| formula | system | method | number of hafnium vacancies remaining | number of oxygen vacancies remaining | number of displaced atoms remaining (interstitial, off-site or antisite) | number of replacement atoms (excluding antisites) | final displacement of the primary knock-on atom [Å] |
|---|---|---|---|---|---|---|---|
| HfO2 | recoiling O atom, monoclinic baddeleyite structure, axes a < b < c, β = 99°, bonded to 3 Hf, 192-atom cell at 0 K, kicked along [0.79 -1 0.68], 33° from pointing at a bonded neighbour, on a line that passes 1.0 Å from the O atom 2.6 Å ahead, one trajectory after a recoil of 29.7 eV | r²SCAN molecular dynamics | 0.00 | 1 | 2 | 1 | 4.9 |